Computed values

Calculations on V7Si2N10 [P63/mmc] with r2SCAN meta-GGA yield a formation energy of -1.25 eV/atom. Calculations on Na₆LaBi₃ [R-3m] (temperature: 900, bands: hse06, carriers: electrons, doping: 19) with AMSET without the carriers' screening of phonons (r2SCAN's bands fitted to HSE06's, with spin-orbit coupling) yield an AMSET-calculated electron mobility μe at 900 K of 15 cm²/(V s), an AMSET electron mobility along the second-best axis at 900 K of 18 cm²/(V s), a relative contribution of polar optical phonons to electron scattering in the pure crystal at 900 K of 96 %, an electron POP scattering rate at 900 K (undoped crystal) of 231.4 per ps, an AMSET carrier mobility at an n-type doping level of 10¹⁹ cm⁻³ and T = 900 K of 15 cm²/(V s) and an electron conductivity σn at 900 K (10¹⁹ electrons/cm³, AMSET) of 46 S/cm. With Boltzmann equation in the hybrid HSE06, we obtain for rock-salt AlN a relative coherence contribution to the lattice thermal conductivity at room temperature (BTE, HSE06) of 0.74 %, a ratio of κL along the most conductive direction to that along the least conductive at room temperature (Boltzmann transport, HSE06) of 1.00, a lowest directional lattice thermal conductivity at room temperature from the Boltzmann transport equation with HSE06 of 80.67 W/(m·K), a mean frequency-normalised phonon linewidth at room temperature from HSE06 Boltzmann transport of 0.75 %, an average lattice thermal conductivity at room temperature from the Boltzmann transport equation (HSE06) of 80.67 W/(m·K) and an isotropically averaged κph for 20 nm grains at room temperature at the HSE06 level of 23.6 W/(m·K). Experimentally, AlN (P63mc) has a thermal conductivity of 2.5 W/(cm K), or 250 W/(m K) (single crystal, 300 K, grown by sublimation). With r2SCAN meta-GGA, we obtain for the (100) surface of Ba3Sr2Ge2N6 [C2/c] an ionization potential of 2.08 eV. With r2SCAN meta-GGA, we obtain for Mg₆WO₈ [Cmmm] a density of 5.00 g cm⁻³, an energy relative to the most stable decomposition products of 78 meV per atom and an energy of cohesion of 5.47 eV/atom. Calculations on Y₃SbTe₂ [Immm] with r2SCAN+rVV10 yield a formation energy of -1.54 eV/atom. With a learned potential, in random cells that it relaxed and DFT didn't, we obtain for YBiTe [P4/nmm] (pair: Bi Te) a chemical ordering energy from an ML potential on its own optimized structures, without DFT reoptimization of 184 meV per atom. With r2SCAN meta-GGA, we obtain for Sr₄TiNb₃O₁₂ [P4/mmm] a shear modulus of 98 GPa and a Young modulus of 251 GPa. Calculations on Tl₂AgAl₃Si₃O₁₂ [P3] with r2SCAN meta-GGA yield a r2SCAN-calculated ε_inf of 3.07. Calculations on TiNbN₄ [Cmcm] with r2SCAN meta-GGA yield a formation energy of -0.95 eV/atom. Calculations on Ca3Au7Sn2Ge2 [Imm2] with Meep, on r2SCAN yield a polarization extinction ratio (PER) of the wire grid at 248 nm of 19.1 dB and a TM transmittance of the wire-grid polarizer at 248 nm of 42 %. With r2SCAN meta-GGA, we obtain for ScNb3O8 [P-4m2] a minimum ħω_p over polarizations of 0.14 eV, a middle principal plasma frequency normalised by the highest of 1, a fraction of incident solar radiation absorbed by a flat surface of 59 %, a daylight transmittance at a film thickness of 10 nm of 71 %, a plasmonic figure of merit −ε′/ε″ at 633 nm of 0.00 and a power reflection coefficient at 633 nm of 14 %. Calculations on α-GeTe [R3m] with HSE06 hybrid DFT yield a theoretical Eg^dir of 0.96 eV. Calculations on the BaSb₂O₆(10-12) surface [P-31m] with r2SCAN meta-GGA yield a surface energy per unit area of 0.88 J m⁻². Calculations on MgGeTeO₆ [P4₂nm] (temperature: 300) with Boltzmann equation in r2SCAN yield an average lattice thermal conductivity at room temperature (r2SCAN) of 24.0 W/(m·K), a lowest directional κL at room temperature (r2SCAN, phonon BTE) of 22.52 W/(m·K), a lattice thermal conductivity anisotropy ratio κ_max/κ_min at room temperature (BTE, r2SCAN) of 1.20, a mean relative spectral width of the phonon modes at room temperature from Boltzmann transport theory at the r²SCAN level of 0.82 % and a relative coherence contribution to the lattice thermal conductivity at room temperature (BTE, r2SCAN) of 1.48 %. Calculations on Ag3Sn2Ge3P6 [I-43m] with Meep, on r2SCAN with the gap of HSE06 yield a polarization extinction ratio (PER) of the wire grid at 365 nm of 51.2 dB and a TM transmittance of the wire-grid polarizer at 365 nm of 60 %.